## Ba2P7Cl (P21/m), holes
r²SCAN + SOC results
thermopower at 600 K for a doping level of 1e+18 cm⁻³: 639 μV/K
thermopower at 600 K for a doping level of 1e+19 cm⁻³: 441 μV/K
thermopower at 600 K for a doping level of 1e+20 cm⁻³: 248 μV/K
thermopower at 600 K for a doping level of 1e+21 cm⁻³: 74 μV/K